Simulation summary

DFT-PBEsol run on hexagonal CaAgP (P6̄2m), (101̄0) surface plane, 12.0 Å thick finished: surface energy per unit area = 1.1 J m-2
DFT (LDA) run on CsCl-type CsH (Pm-3m), (110) surface, 13.6 Å film (remark: doubtful: it includes the strain energy of another functional's geometry) finished: surface energy per unit area = 0.3 J m-2
PET-OMat-S (machine-learned potential) run on Ru2GeSi (P21), (100) surface, 14.3 Å film finished: surface energy per unit area = 1.8 J m-2
DFT-PBE run on C54 TiGe₂ (Fddd), (010) surface plane, 4.3 Å thick finished: surface energy per unit area = 1.4 J m-2
DFT-PBEsol run on rhombohedral TiTaC (R3m), (112̄0) surface plane, 7.7 Å thick finished: surface energy per unit area = 3.5 J m-2
DFT-PBE run on BiSb (P2/c), (001) surface, 12.8 Å film (remark: doubtful: it includes the strain energy of another functional's geometry) finished: surface energy per unit area = 0.3 J m-2
optB88-vdW run on orthorhombic ZrS₂ (Pca2₁), (100) surface plane, 6.4 Å thick (remark: doubtful: it includes the strain energy of another functional's geometry) finished: surface energy per unit area = 1.1 J m-2
PW91 run on B1 InN, (001) surface plane, 11.8 Å thick (remark: doubtful: it includes the strain energy of another functional's geometry) finished: surface energy per unit area = 0.7 J m-2
r²SCAN+rVV10 run on MgSnN2 (R3m), (11-20) surface, 5.1 Å film (remark: doubtful: it includes the strain energy of another functional's geometry) finished: surface energy per unit area = 1.7 J m-2
DFT-PBEsol run on trigonal In₂AlAs₂Sb (P3m1), (112̄0) surface plane, 6.5 Å thick finished: surface energy per unit area = 0.5 J m-2
MACE-MPA-0 (machine-learned potential) run on monoclinic Zn₂Al₅ (C2/m), (100) surface plane, 9.4 Å thick finished: surface energy per unit area = 0.7 J m-2
PET-OMAD-S (machine-learned potential) run on dhcp K, (101̄0) surface plane, 8.2 Å thick finished: surface energy per unit area = 0.1 J m-2 [expt.: K (bcc, Im-3m): mean surface energy = 0.149 J/m²]
PET-OMat-S (machine-learned potential) run on δ′-LiAl₃ (Pm3̄m), (311) surface plane, 12.1 Å thick finished: surface energy per unit area = 0.9 J m-2
MACE-MPA-0 (machine-learned potential) run on orthorhombic FeCoB₂ (Amm2), (010) surface plane, 5.7 Å thick finished: surface energy per unit area = 2.6 J m-2
WC run on rhombohedral ordered LiTa₀.₅Nb₀.₅O₃ (R3̄), (112̄0) surface plane, 5.2 Å thick (remark: doubtful: it includes the strain energy of another functional's geometry) finished: surface energy per unit area = 1.0 J m-2
BLYP run on tetragonal ordered Cs₀.₆K₀.₄Cl (P4/mmm), (110) surface plane, 5.7 Å thick (remark: doubtful: it includes the strain energy of another functional's geometry) finished: surface energy per unit area = 0.1 J m-2
DFT (LDA) run on rutile TiO₂ (P4₂/mnm), (110) surface plane, 6.4 Å thick finished: surface energy per unit area = 0.7 J m-2 [expt.: TiO2 (rutile, P42/mnm): mean surface energy = 2.2 J/m² (anhydrous surface)]
DFT-PBE run on monoclinic YNbO₄, (110) surface plane, 14.4 Å thick finished: surface energy per unit area = 1.0 J m-2
PBEsol+D3(BJ) run on rhombohedral ordered AlAs₀.₅Sb₀.₅ (R3m), (112̄0) surface plane, 6.3 Å thick (remark: doubtful: it includes the strain energy of another functional's geometry) finished: surface energy per unit area = 0.9 J m-2
DFT-r2SCAN run on cubic SrSi₂, (001) surface plane, 6.5 Å thick finished: surface energy per unit area = 0.9 J m-2
PET-OMat-S (machine-learned potential) run on orthorhombic Ga₂AlAs₃ (Imm2), (100) surface plane, 6.0 Å thick finished: surface energy per unit area = 0.6 J m-2
DFT-PBEsol run on cubic NbCoPb (F4̄3m), (110) surface plane, 6.3 Å thick finished: surface energy per unit area = 2.1 J m-2
PET-MAD-S 1.6 (machine-learned potential) run on trigonal Ga₃AsSb₂ (P3m1), (112̄0) surface plane, 4.2 Å thick finished: surface energy per unit area = 0.5 J m-2
SevenNet-0 (machine-learned potential) run on cubic HgTe (F4̄3m), (110) surface plane, 4.7 Å thick finished: surface energy per unit area = 0.0 J m-2
DFT-PBEsol run on tetragonal LaRh₂B₂C (I4/mmm), (100) surface plane, 3.9 Å thick finished: surface energy per unit area = 2.0 J m-2
AM05 run on hexagonal Mg₂Sn (P6̄2m), (101̄0) surface plane, 14.6 Å thick (remark: doubtful: it includes the strain energy of another functional's geometry) finished: surface energy per unit area = 0.7 J m-2
DFT-PBEsol run on rhombohedral YAlN₂ (R3̄m), (112̄0) surface plane, 4.8 Å thick finished: surface energy per unit area = 2.3 J m-2
SevenNet-l3i5 (machine-learned potential) run on orthorhombic Li₂CuO₂ (Immm), (010) surface plane, 7.4 Å thick finished: surface energy per unit area = 0.6 J m-2
DFT-PBEsol run on orthorhombic WRuO₄ (Cmmm), (100) surface plane, 13.5 Å thick finished: surface energy per unit area = 1.4 J m-2
DFT (LDA) run on hexagonal InBi (P6₃/mmc), (101̄0) surface plane, 7.2 Å thick (remark: doubtful: it includes the strain energy of another functional's geometry) finished: surface energy per unit area = 0.3 J m-2
DFT-r2SCAN run on KO₃Cl phase II, (112̄0) surface plane, 11.4 Å thick finished: surface energy per unit area = 0.2 J m-2
SevenNet-0 (machine-learned potential) run on orthorhombic CoNiGeSi (Pmn2₁), (010) surface plane, 15.8 Å thick finished: surface energy per unit area = 1.6 J m-2